Simulation summary

compound & symmetry & functional & remark & energy of mixing from InBiO4 and InPO4 in the Cmmm structure [meV/atom] \\
\hline
In$_2$BiPO$_8$ & Immm & MACE-MPA-0+D3(BJ) (machine-learned potential) & doubtful: the cell and its end members may not have kept one structure & 19.00 \\